First-principles data

With PBEsol, we obtain for Hf2In2N in R-3m (at 8 GPa) a wavenumber of the lowest-lying optical phonon at the Brillouin zone centre (negative if imaginary) of 55.73 cm^-1. Calculations on tetragonal PdRu4Si5 in P4/mmm with PET-MAD-S 1.6 (machine-learned potential) yield a wavenumber of the lowest-lying optical phonon at the Brillouin zone centre (negative if imaginary) of 56.00 cm^-1. Calculations on tetragonal NiFePt2Ca4N2 in I4/mmm with PBEsol yield a wavenumber of the lowest-lying optical phonon at the Brillouin zone centre (negative if imaginary) of 33.79 cm^-1. Calculations on VCo2Al in Fm-3m with r²SCAN yield a wavenumber of the lowest-lying optical phonon at the Brillouin zone centre (negative if imaginary) of 238.8 cm^-1. With HSE06, we obtain for cubic CuNbTaHf in F-43m a wavenumber of the lowest-lying optical phonon at the Brillouin zone centre (negative if imaginary) of 133.6 cm^-1. Calculations on rhombohedral Al2CO (aluminum monoxycarbide) in R-3m (+3% (11-20) biaxial strain, out-of-plane dimension fixed) with r²SCAN yield a wavenumber of the lowest-lying optical phonon at the Brillouin zone centre (negative if imaginary) of 135.2 cm^-1. Calculations on C15 Co2Nb in Fd-3m (+3% (001) biaxial strain, out-of-plane dimension fixed) with PBEsol yield a wavenumber of the lowest-lying optical phonon at the Brillouin zone centre (negative if imaginary) of -79.66 cm^-1. Calculations on monoclinic Au4MnZr in C2/m with r²SCAN yield a wavenumber of the lowest-lying optical phonon at the Brillouin zone centre (negative if imaginary) of 64.58 cm^-1. With SevenNet-0 (machine-learned potential), we obtain for Hg3Cd2Se5 in R3m a wavenumber of the lowest-lying optical phonon at the Brillouin zone centre (negative if imaginary) of 16.64 cm^-1. Calculations on Hf3TaO in Pm-3m with r²SCAN yield a wavenumber of the lowest-lying optical phonon at the Brillouin zone centre (negative if imaginary) of 118.5 cm^-1. Calculations on tetragonal In2CdGeN4 in I-42m with PBEsol yield a wavenumber of the lowest-lying optical phonon at the Brillouin zone centre (negative if imaginary) of 112.5 cm^-1. Calculations on Sr4As2ClBr in P2/m (+1% biaxial strain in the (100) plane) with PBEsol yield a wavenumber of the lowest-lying optical phonon at the Brillouin zone centre (negative if imaginary) of 49.17 cm^-1. With PET-OMat-S (machine-learned potential), we obtain for tetragonal GaAg3Eu in I4mm (remark: doubtful: it relaxed to a cell whose proportions differ from the given one's by over 8%) a wavenumber of the lowest-lying optical phonon at the Brillouin zone centre (negative if imaginary) of 50.88 cm^-1. Calculations on orthorhombic Ge3C in Imm2 with PET-OMat-S (machine-learned potential) yield a wavenumber of the lowest-lying optical phonon at the Brillouin zone centre (negative if imaginary) of 43.15 cm^-1. Calculations on C15 TaV2 in Fd-3m (-1.6% biaxial strain in the (111) plane) with HSE06 yield a wavenumber of the lowest-lying optical phonon at the Brillouin zone centre (negative if imaginary) of 135.5 cm^-1. With LDA, we obtain for orthorhombic Pt2Ta in Immm a wavenumber of the lowest-lying optical phonon at the Brillouin zone centre (negative if imaginary) of 110.8 cm^-1. With PBEsol, we obtain for rhombohedral ReB2 (rhenium diboride) in R-3m (under biaxial strain of -1.6% in the (10-10) plane) a wavenumber of the lowest-lying optical phonon at the Brillouin zone centre (negative if imaginary) of 88.59 cm^-1. With HSE06, we obtain for monoclinic MoCa2O5 in C2 (at p = 3 GPa) a wavenumber of the lowest-lying optical phonon at the Brillouin zone centre (negative if imaginary) of 166.1 cm^-1. With r²SCAN, we obtain for AlB2-type HfB2 in P6/mmm (+1.5% uniaxial strain along [11-20]) a wavenumber of the lowest-lying optical phonon at the Brillouin zone centre (negative if imaginary) of 435.5 cm^-1. With PBEsol, we obtain for cubic PbZr3Ba4O12 in Im-3m (-1.6% uniaxial strain parallel to [111]) a wavenumber of the lowest-lying optical phonon at the Brillouin zone centre (negative if imaginary) of -50.02 cm^-1. With r²SCAN, we obtain for ZrNbMoP3 in R3 a wavenumber of the lowest-lying optical phonon at the Brillouin zone centre (negative if imaginary) of 184.8 cm^-1. Calculations on LiCuHgSiS4 in I-4 with r²SCAN yield a wavenumber of the lowest-lying optical phonon at the Brillouin zone centre (negative if imaginary) of 50.12 cm^-1. With optPBE-vdW, we obtain for LaScIn2O6 in R-3 a wavenumber of the lowest-lying optical phonon at the Brillouin zone centre (negative if imaginary) of 104.5 cm^-1. Calculations on Ta4InGeN2 in P-6m2 with PET-OMat-S (machine-learned potential) yield a wavenumber of the lowest-lying optical phonon at the Brillouin zone centre (negative if imaginary) of 57.95 cm^-1.